Calculations on hcp Pd (+2.25% shear strain between [1-100] and [0001]) with CHGNet 0.3.0 (machine-learned potential) yield an E(ε) − E(0) of 0.566 meV atom⁻¹ and a shearing stress (τ) of 0.532 GPa.